We ran r2SCAN with semicore states on an O atom (bonded to 4 Ga at 1.90 to 2.17 Å) in amorphous InGaO_x (In/Ga = 1/2) (quenched structure 5, no defects) (remark: such values missed their lab check; a learned potential made the glass) and found that its quadrupole coupling C_Q of ¹⁷O is -3.11 MHz.
When one H2 molecule in amorphous-phase CaMgSi2O6 (at one cell's bottleneck, in a ring of 1 Ca, 2 Mg, 2 Si and 5 O atoms, centred 1.73 Å from the nearest atom of the undisturbed glass, closest contact H to O 1.81 Å) is calculated with r2SCAN+rVV10 (remark: not checked against measurements; a learned potential made the glass), the barrier to permeation (highest point of the easiest path through the glass, relative to the free gas) is 1.38 eV, the barrier to diffusion (highest point of the easiest path through the glass, relative to the lowest site) is 1.38 eV and the zero-point correction to the barrier to permeation is 0.21 eV.
When a surface O atom (bonded to O and 5 La; 3.4 Å below the adsorbate-free surface's top heavy atom) beside reacted Cl2 (split into 2 × Cl (on La)) on hydroxylated hexagonal La2O3(0001), with 10.0 OH per nm² (coverage 0.83 per nm²) is calculated with PBEsol ΔSCF on r2SCAN+rVV10 geometries (remark: its lab check passed, but had no case like this; one of several forms of this termination; the surface is metastable, as it has a lower form; other products may be lower; a little less sure, as it converged slowly), the core-level O 1s binding energy (from the vacuum level of the adsorbate-free surface, calibrated to one measured line) is 535.15 eV.
We ran LAK on r2SCAN geometries on an O atom (bonded to 4 In; 3.13 Å from the defect) at an O vacancy holding two H (charge +2; as one H on metal and a hydroxyl; the missing O was bonded to 3 In and 1 Zn; nearest metals Zn at 1.8 Å, In at 2.2 Å, In at 2.3 Å, In at 2.8 Å and In at 3.0 Å) in amorphous InZnO_x (In/Zn = 1/1) (remark: such values missed their lab check; a learned potential made the glass) and found that its quadrupole coupling C_Q of ¹⁷O is -3.20 MHz.
When InGaZnO4 (R3m) doped with selenium to 7.7×10²⁰ atoms/cm³ (1.56% of the oxygen sites) (separate Ga and Zn layers, neutral dopants (periodic supercell), site neighbored by 1 Ga and 3 Zn, pristine r2SCAN lattice, site symmetry 3m, spin-orbit coupling excluded) is calculated with r2SCAN meta-GGA (remark: not checked against measurements; another form is close in energy, and other methods may prefer it; the valence band edge is ill-defined), the computed mean energy of the Se p level in the gap (above the valence band edge) is 0.33 eV, the computed bottom of the Se p level in the gap (above the valence band edge) is 0.19 eV, the computed top of the Se p level in the gap (above the valence band edge) is 0.44 eV, the filling of the Se p level in the gap is 100 % and the share on Se of the Se p level in the gap is 32 %.
When V_O + Se near the interface of a-Al2O3 on a-InGaZnO4 (distance from interface 1 into the amorphous InGaZnO4: 0.2 Å) is calculated with HSE06 hybrid DFT (remark: one site in one model; the glass itself may hold the carrier; its depth differs with its charge; this method missed its lab check), the transition level above valence band of amorphous InGaZnO4 (+2/0) is 2.32 eV.
We ran r2SCAN+rVV10 on the tetragonal polymorph of ZrO2 (P42/nmc) with 12.5% of its cation sites taken by Sc and 6.25% by W (zero external stress, random alloy modelled by one Zr26Sc4W2O64 SQS) (remark: not checked against measurements) and found that its Hill bulk modulus is 186 GPa and its Hill shear modulus is 68 GPa.
We ran PBEsol on r2SCAN geometries on one impact of a neutral 25 eV Ne atom on MoS2 (monolayer) (incident along the normal, aimed at a point 0.1 Å from the highest Mo atom, on a line that passes 1.77 Å from S at the top and 1.80 Å from S at the top, slab at 0 K, at the moment of the greatest force on the projectile) (remark: not checked against measurements; one trajectory, not a mean) and found that its potential energy (relative to the slab at rest and the projectile far away) is 18.07 eV.
We ran HSE06 ΔSCF on r2SCAN+rVV10 geometries on a C atom (in CH2O; bonded to 2 H and O, and to Si of the surface) of reacted HCHO (inserted into a surface Si-Si bond) on Cl/Si(100)-(2×1) (1 ML, one Cl per dimer atom) (at a coverage of 0.85/nm²) (remark: not checked against measurements; other products may be lower) and found that its core-level C 1s binding-energy shift (relative to C bonded to 2 H and O in gaseous HCHO) is -3.67 eV.
When (Li, V)-codoped AlN in the rocksalt structure (12.5% and 12.5% of cation sites, respectively) (zero external stress, random alloy modelled by one Al36Li6V6N48 SQS) is calculated with HSE06 on r2SCAN+rVV10 geometries (remark: not checked against measurements), the highest filled level relative to the wurtzite phase's (aligned at the anions) is -0.39 eV and the lowest empty level relative to the wurtzite phase's (aligned at the anions) is 0.23 eV.
We ran optB86b-vdW on r2SCAN geometries on W migration by the vacancy mechanism in TaB2 (P6/mmm) (on Ta's site, paired with a vacancy of Ta) (remark: the same calculation in r2SCAN missed its lab check) and found that its activation energy of diffusion at a fixed vacancy concentration is 5.46 eV.
When the reaction 2 Ru(Me-amd)2(CO)2(g) + 3 SiH3N(CH3)2(g) → Ru2Si3(s) + 4 CH3NCCH2(g) + 3 CH3NCH2(g) + 4 HCN(g) + 4 CO(g) + 12 H2(g) (Me-amd: N,N'-dimethylacetamidinate) is calculated with RPBE//rev-vdW-DF2 (remark: this method missed its lab check, putting depositions too far uphill), the electronic reaction energy is 15.25 eV, the reaction free energy with each gas at 1 bar (200 °C) is -2.16 eV, the reaction free energy with each gas at 1 bar (300 °C) is -5.18 eV and the reaction free energy with each gas at 1 bar (400 °C) is -8.23 eV.
When Pd incorporated on the Si sublattice in zinc-blende SiGe (F-43m) (an ordered alloy, charge +1, spin 1/2, about C3v symmetry, nucleus: Ge with 4 Si at 2.40 to 2.41 Å, 7.96 Å from the atom with the most spin, mean of 3 alike) is calculated with HSE06 hybrid DFT (remark: sensitive to the k-mesh), the net spin on the atom (in its Voronoi cell) is 0.012 electrons, the net s spin on the atom (in its PAW sphere) is 0.001 electrons, the net p spin on the atom (in its PAW sphere) is 0.007 electrons and the net d spin on the atom (in its PAW sphere) is 0.001 electrons.
We ran LAK on r2SCAN geometries on an In atom (bonded to 5 O; 3.51 Å from the defect) at interstitial H (charge -1; as H on metal; nearest metals Ga at 1.5 Å, In at 2.5 Å, Ga at 2.6 Å, Ga at 3.1 Å and In at 3.4 Å) in amorphous InGaO_x (In/Ga = 2/1) (remark: such values missed their lab check, which had only other elements; a learned potential made the glass; usually not the lowest form at this charge; includes a lasting rearrangement of the glass) and found that its quadrupole coupling C_Q of ¹¹⁵In is 293 MHz.
We ran r2SCAN+rVV10 on a free-standing α-Al2O3(01-12) slab (corundum, R-3c) with 8 cation layers (p(2×2), bare surfaces, 1 Y_Al per 97 Å² cell in the first subsurface cation layer, hkl on a = 4.8, b = 4.8, c = 13.0 Å) (remark: not checked against measurements) and found that its mean change on doping in the bond vectors of cation layer 1 (counted from the face near the dopants) is 0.11 Å, its mean change on doping in the bond vectors of cation layer 2 (counted from the face near the dopants) is 0.13 Å, its mean change on doping in the bond vectors of cation layer 3 (counted from the face near the dopants) is 0.05 Å, its mean change on doping in the bond vectors of cation layer 4 (counted from the face near the dopants) is 0.03 Å, its mean change on doping in the bond vectors of cation layer 5 (counted from the face near the dopants) is 0.01 Å and its mean change on doping in the bond vectors of cation layer 6 (counted from the face near the dopants) is 0.01 Å.
We ran r2SCAN-D4/SMD//B3LYP-D4 with 12 explicit outer waters on the reaction [Bi(H3SiO4)(H2O)7]²⁺ + H3SiO4⁻ ⇌ [Bi(H3SiO4)2(H2O)3]⁺ + 4 H2O in aqueous solution (ligand, in any protonation state: silicate) (remark: the same calculation in ωB97M-V/SMD missed its lab check; the method's mean absolute error on like measurements is 2.9 log units; a structure keeps a stray imaginary mode) and found that its log10 of the binding constant at 25 °C is 8.5.
We ran RPBE on an O vacancy near the interface of nitrided SiO2 on the polar faces of 4H-SiC (0.6 Å into the amorphous SiO2 from interface 2, the C face, (000-1), of 4H-SiC against nitrided SiO2, total charge 0, reaction: Si-C + H2O → Si-OH + H-C) (remark: one path at one site in one model; an end point may not be fully relaxed; may include a change elsewhere in the stack; not checked against measurements) and found that its energy of the transition state relative to the neutral site alone and H2O in the gas is 2.12 eV and its energy of the final state relative to the neutral site alone and H2O in the gas is 0.25 eV.
We ran HSE06 ΔSCF on r2SCAN+rVV10 geometries on a surface O atom (bonded to H and 3 Hf; 3.3 Å below the adsorbate-free surface's top heavy atom) beside reacted HBr (split into Br (on Hf) and H (on O)) on amorphous HfO2 with 6.7 F per nm² (coverage 0.84 per nm²) (remark: its lab check passed, but had no case like this; one small patch, and a learned potential made the glass; the surface is metastable, as it has a lower form; other products may be lower) and found that its core-level O 1s binding energy (from the vacuum level of the adsorbate-free surface, calibrated to one measured line) is 538.00 eV and its core-level O 1s binding-energy shift (relative to the substrate's own line) is 2.37 eV.
When the band of the rock of CH2 bonded to C and Ru (mixed with the rock of CH3 bonded to C; the lower in wavenumber of 2 such; one mode per cell) at the reacting site after the step Ru(dmbd)(CO)3 → Ru(dmbd)(CO)2* + CO* (dmbd = 2,3-dimethylbutadiene) on bare Mo(110) (1.1 nm² cell) is calculated with rev-vdW-DF2 (remark: not checked against measurements; the product may have lower forms), the infrared intensity (per cell, field normal to the surface) is 0.7 km/mol.
We ran RPBE on r2SCAN geometries on Zr diffusion by exchange with a vacancy in rhodium aluminide (Pm-3m) (occupying the Rh lattice site, associated with a missing Rh atom) (remark: not checked against measurements; an upper bound; activation energies built on it missed their lab check) and found that its migration barrier (in all three dimensions) is 3.40 eV and its top of the highest hop in which the guest moves (above the lowest guest-vacancy pair) is 1.95 eV.
We ran DFT (PBEsol) on B diffusion along the Rh(111)/Ta-terminated WC-type TaN(0001) coincidence interface (16:13 coincidence cell, rotation angle 13.9°, TaN strained by 1.5% and 1.5%) (remark: the same calculation in r2SCAN missed its lab check; an idealized interface) and found that its segregation energy from its most stable site in bulk Rh (negative if bound) is -0.29 eV.
When an O atom (bonded to 2 Ga and 1 Zn; 2.86 Å from the defect) at interstitial H (charge -1; as H on metal; nearest metals Zn at 1.7 Å, Zn at 1.8 Å, Ga at 3.0 Å, Ga at 3.1 Å and Ga at 3.1 Å) in amorphous GaZnO_x (Ga/Zn = 1/1) is calculated with r2SCAN meta-GGA (remark: such values missed their lab check; a learned potential made the glass; usually not the lowest form at this charge), the quadrupole coupling C_Q of ¹⁷O is 5.46 MHz and the field-gradient asymmetry η is 0.51.
When a Ga atom (bonded to 4 O at 1.82 to 1.87 Å) (the higher in coupling of 2 such) in amorphous indium gallium zinc oxide with an atomic ratio of In:Ga:Zn = 3:2:1 (quenched structure 6, no defects) is calculated with r2SCAN with semicore states (remark: such values missed their lab check; a learned potential made the glass), the quadrupole coupling C_Q of ⁷¹Ga is 21.8 MHz.
We ran transition-state theory on RPBE with r2SCAN+rVV10's prefactor on an isolated Cu adatom on Pt(111) under 1.5% biaxial compressive strain (remark: not checked against measurements; only a scale, as the barrier is under 3 kT) and found that its rate per path of hopping in the easiest direction (400 °C) is 1.8e+11 s⁻¹.